Within r2SCAN+rVV10, Hf(NEt2)4 adsorbed on bare Mo(110) (coverage 0.65 per nm², intact) is found to have a Bader charge on the adsorbate (net, positive for electron loss) of -0.48 e and a change in surface work function due to the adsorbate of -1.68 eV.
Within r2SCAN+rVV10, a pseudomorphic Os overlayer on clean ZrN(100) (θ = 1 ML) is found to have a workfunction of 3.93 eV, a shortest distance between the first layer and substrate N atoms of 1.99 angstrom, an average Bader charge of the first-layer atoms of -0.44 e, an absolute value of the Hirshfeld-projected spin moment per atom, top layer of 0.00 Bohr magnetons and an εd − EF (top layer) of -0.86 eV.
N on C's site next to interstitial H in C (space group Fd-3m) (charge +1, spin 1/2, about C3v symmetry, nucleus: C with 4 C at 1.48 to 1.55 Å, 1.48 Å from the atom with the most spin, mean of 3 alike) was studied in HSE06, where its A(¹³C) principal value (smallest in magnitude) equals -14.5 MHz, its middle principal component of the carbon-13 HFC tensor (ordered by magnitude) equals -19.8 MHz, its principal ¹³C hyperfine coupling constant of largest magnitude equals -21.6 MHz and its core spin-polarisation contribution to the ¹³C Fermi contact term equals 0.68 MHz.
Within transition-state theory on HSE06-D3(BJ)//r2SCAN+rVV10, the reaction MoO2Br2 → MoO2Br* + Br* on hydroxylated (-111) surface of monoclinic ZrO2, with 4.5 bridging OH groups per nm² (1.33 nm² slab cell, gas phase at 10 Pa) (remark: r2SCAN+rVV10 missed its lab check on sticking probabilities; an approximate top, which may be no true saddle; an unconfirmed saddle; includes a rearrangement of the surface; the adsorbed molecule has a nearly broken bond; the product can fall back, so it assumes a further step that takes 1 s; with estimated vibrations) is found to have a log10 of the net rate per site in s⁻¹ at 150 °C, for this reaction in the absence of competing ones of -0.9, a log10 of the net rate per site in s⁻¹ at 250 °C, for this reaction in the absence of competing ones of -0.8, a log10 of the net rate per site in s⁻¹ at 350 °C, for this reaction in the absence of competing ones of -0.7 and a log10 of the net rate per site in s⁻¹ at 450 °C, for this reaction in the absence of competing ones of -0.7.
An O atom (bonded to 1 In and 2 Ga; 3.07 Å from the defect) at an O vacancy (charge +2; the missing O was bonded to 3 In and 1 Ga; nearest metals In at 2.1 Å, Ga at 2.3 Å, In at 2.5 Å, In at 3.0 Å and Ga at 3.3 Å) in a-InGaZnO4 was studied in HSE06 on r2SCAN geometries (remark: such values missed their lab check; a learned potential made the glass; includes a lasting rearrangement of the glass), where its ¹⁷O quadrupole coupling constant (C_Q) equals 5.21 MHz.
Within HSE06 on r2SCAN+rVV10 geometries, Zr-substituted wurtzite AlN (cation-site fraction 6.25%) with compensating cation vacancies (cation-site fraction 2.08%) (no applied stress, one quasirandom Al44Zr3N48 supercell, single-domain homogeneous reversal by way of the h-BN-type structure) is found to have a calculated E_gap (at the transition state) of 3.99 eV.
The reaction Si-OH + H2O → Si-OH + H2O of one molecule with one Si-OH bond in amorphous SiO2 with one OH group to six Si (modelled as Si36O75H6) (at one 1.62 Å bond picked for a low product, with the attacked Si bonded to 4 O, and the leaving O to 1 H and 1 Si at an angle of 116° to the bond) was studied in r2SCAN+rVV10 (remark: the glass is a bond-switching model), where its ZPE(pre-reaction complex) − ZPE(free molecule) − ZPE(empty glass) equals 0.16 eV.
Within HSE06-D3(BJ)//r2SCAN+rVV10, the reaction GeH2(g) → GeH2* (addition to dangling bonds; the Ge atom bridges the two sites) at neighbouring atoms of two dimers in one row (bare Ge and bare Ge) on clean Ge(001)-(2×1) surface (cell cross-section 2.56 nm² parallel to the surface) (remark: not checked against measurements) is found to have a reaction energy ΔE, separated reactants → product of -2.48 eV.
Within binary-encounter-Bethe (BEB) theory on Hartree-Fock orbitals with an ωB97M-V threshold, gaseous RuO2F (name: fluorodioxoruthenium) (remark: not checked against measurements; its ionization threshold is unsure; Hartree-Fock's electronic state may differ from DFT's) is found to have a σ_max (total electron-impact ionization) of 7.18 Å² and an electron energy E_max at peak ionization cross section of 108 eV.
Within r2SCAN, an O atom (bonded to 1 In, 2 Ga and 1 Zn; 3.54 Å from the defect) at interstitial H (charge -1; as a hydroxyl; nearest metals Ga at 2.4 Å, Ga at 2.4 Å, In at 2.6 Å, In at 2.6 Å and Ga at 3.0 Å) in amorphous In-Ga-Zn oxide (In:Ga:Zn = 1:3:2) (remark: not checked against measurements; a learned potential made the glass; it may ionize in a larger cell; metals trap two of the electrons, and in HSE06 such forms are almost never as stable as charge +1; without the cell's charged background, about 0.2 eV higher per unit of positive charge; with the core hole its sign may differ) is found to have an initial-state O 1s binding energy relative to the average for oxygen in the defect-free film of 0.15 eV and an initial-state contribution to the O 1s binding energy shift, referenced to the same atom with no defect present of -0.03 eV.
wurtzite BeO doped with 33.3% Zn on the cation sites (σ = 0, single SQS configuration, Be32Zn16O48) was studied in r2SCAN (remark: not checked against measurements), where its cell parameter a equals 2.873 angstrom and its c equals 4.658 angstrom.
Within r2SCAN, a Zn atom (bonded to 4 O at 1.95 to 2.08 Å) in amorphous Ga-Zn oxide (Ga:Zn = 2:1) (defect-free, quenched sample 1) (remark: such values missed their lab check; a learned potential made the glass) is found to have a ⁶⁷Zn quadrupolar coupling constant C_Q of -10.8 MHz and an EFG tensor asymmetry of 0.39.